Calculations on PtCu5 in Cmmm (under 5 GPa pressure) with EAM (force field) yield a Voigt–Reuss–Hill shear modulus of 70.23 GPa, a polycrystalline Young's modulus (Hill) of 187.0 GPa, a VRH Poisson's ratio of 0.331, a longitudinal sound velocity vl (polycrystalline) of 4.718 km/s, a polycrystalline transverse sound velocity of 2.370 km/s and a ΘD (elastic) of 352.1 K.

Calculations on GaAl2Bi3 in P3m1 with PBEsol yield a Voigt–Reuss–Hill shear modulus of 21.10 GPa, a polycrystalline Young's modulus (Hill) of 54.36 GPa, an elastic stiffness constant C11 of 75.09 GPa, an elastic stiffness constant C12 of 29.03 GPa, an elastic stiffness constant C13 of 24.73 GPa and an elastic stiffness constant C33 of 77.83 GPa.

With PET-OMAD-S (machine-learned potential), we obtain for ordered HfSi0.5Ge1.5 in C2 a Voigt–Reuss–Hill shear modulus of 82.90 GPa, a polycrystalline Young's modulus (Hill) of 202.9 GPa, a VRH Poisson's ratio of 0.224, a longitudinal sound velocity vl (polycrystalline) of 4.857 km/s, a polycrystalline transverse sound velocity of 2.898 km/s and a ΘD (elastic) of 372.1 K.

Calculations on UPt4Cu in F-43m with PBEsol yield a Voigt–Reuss–Hill shear modulus of 101.9 GPa, a polycrystalline Young's modulus (Hill) of 265.8 GPa, an elastic stiffness constant C11 of 328.3 GPa, an elastic stiffness constant C12 of 176.4 GPa, an elastic stiffness constant C44 of 124.0 GPa and a VRH Poisson's ratio of 0.305.

Calculations on BaSrTl2I6 in R3 with PET-MAD-S 1.6+D3(BJ) (machine-learned potential) yield a Voigt–Reuss–Hill shear modulus of 2.65 GPa, a polycrystalline Young's modulus (Hill) of 7.51 GPa, an elastic stiffness constant C11 of 19.11 GPa, an elastic stiffness constant C12 of 15.08 GPa, an elastic stiffness constant C13 of 13.21 GPa and an elastic stiffness constant C33 of 15.70 GPa.

With SevenNet-l3i5+D3(BJ) (machine-learned potential), we obtain for NiHgF6 in R-3 a Voigt–Reuss–Hill shear modulus of 14.72 GPa, a polycrystalline Young's modulus (Hill) of 38.51 GPa, an elastic stiffness constant C11 of 50.46 GPa, an elastic stiffness constant C12 of 16.75 GPa, an elastic stiffness constant C13 of 27.14 GPa and an elastic stiffness constant C33 of 64.15 GPa.

With PET-OMat-S (machine-learned potential), we obtain for CdMg5Se6 in P3m1 a Voigt–Reuss–Hill shear modulus of 15.68 GPa, a polycrystalline Young's modulus (Hill) of 42.14 GPa, an elastic stiffness constant C11 of 70.43 GPa, an elastic stiffness constant C12 of 34.73 GPa, an elastic stiffness constant C13 of 30.14 GPa and an elastic stiffness constant C33 of 73.82 GPa.

Calculations on CsNa2VSe4 in I-42m with PET-MAD-S 1.6+D3(BJ) (machine-learned potential) yield a Voigt–Reuss–Hill shear modulus of 7.85 GPa, a polycrystalline Young's modulus (Hill) of 21.09 GPa, an elastic stiffness constant C11 of 42.22 GPa, an elastic stiffness constant C12 of 19.80 GPa, an elastic stiffness constant C13 of 11.76 GPa and an elastic stiffness constant C33 of 33.78 GPa.

Calculations on TaCu5 in P-62m with EAM (force field) yield a Voigt–Reuss–Hill shear modulus of 51.17 GPa, a polycrystalline Young's modulus (Hill) of 136.2 GPa, an elastic stiffness constant C11 of 200.8 GPa, an elastic stiffness constant C12 of 108.7 GPa, an elastic stiffness constant C13 of 81.75 GPa and an elastic stiffness constant C33 of 265.3 GPa.

Calculations on Pt4AuNi5 in P4/mmm with PET-OMat-S (machine-learned potential) yield a Voigt–Reuss–Hill shear modulus of 74.19 GPa, a polycrystalline Young's modulus (Hill) of 198.2 GPa, an elastic stiffness constant C11 of 316.7 GPa, an elastic stiffness constant C12 of 142.0 GPa, an elastic stiffness constant C13 of 166.8 GPa and an elastic stiffness constant C33 of 235.8 GPa.

With PET-MAD-S 1.6 (machine-learned potential), we obtain for Ta5Au in C2/m a Voigt–Reuss–Hill shear modulus of 44.41 GPa, a polycrystalline Young's modulus (Hill) of 122.4 GPa, a VRH Poisson's ratio of 0.378, a longitudinal sound velocity vl (polycrystalline) of 3.636 km/s, a polycrystalline transverse sound velocity of 1.612 km/s and a ΘD (elastic) of 207.3 K.

With PET-OMAD-S (machine-learned potential), we obtain for CaB2Te4 in I4/m a Voigt–Reuss–Hill shear modulus of 12.01 GPa, a polycrystalline Young's modulus (Hill) of 31.72 GPa, an elastic stiffness constant C11 of 58.03 GPa, an elastic stiffness constant C12 of 22.89 GPa, an elastic stiffness constant C13 of 5.87 GPa and an elastic stiffness constant C33 of 80.02 GPa.

Calculations on Fe5Ni6Si in C2/m with MACE-MPA-0 (machine-learned potential) yield a Voigt–Reuss–Hill shear modulus of 79.77 GPa, a polycrystalline Young's modulus (Hill) of 208.1 GPa, a VRH Poisson's ratio of 0.304, a longitudinal sound velocity vl (polycrystalline) of 5.922 km/s, a polycrystalline transverse sound velocity of 3.141 km/s and a ΘD (elastic) of 465.9 K.

With PBEsol, we obtain for Tl3MnCl5 in I4/mcm a Voigt–Reuss–Hill shear modulus of 8.63 GPa, a polycrystalline Young's modulus (Hill) of 22.76 GPa, an elastic stiffness constant C11 of 29.42 GPa, an elastic stiffness constant C12 of 13.32 GPa, an elastic stiffness constant C13 of 18.35 GPa and an elastic stiffness constant C33 of 30.06 GPa.

With r2SCAN, we obtain for wurtzite-derived Mg2SbN3 a Voigt–Reuss–Hill shear modulus of 65.07 GPa, a polycrystalline Young's modulus (Hill) of 166.8 GPa, a VRH Poisson's ratio of 0.282, a longitudinal sound velocity vl (polycrystalline) of 7.011 km/s and a polycrystalline transverse sound velocity of 3.864 km/s.

With bond-order (force field), we obtain for Cd2SeTe in P3m1 a Voigt–Reuss–Hill shear modulus of 17.91 GPa, a polycrystalline Young's modulus (Hill) of 47.22 GPa, a relative energy vs. the Pmn21 polymorph of 8.89 meV/atom, a VRH Poisson's ratio of 0.319, a longitudinal sound velocity vl (polycrystalline) of 3.394 km/s and a polycrystalline transverse sound velocity of 1.751 km/s.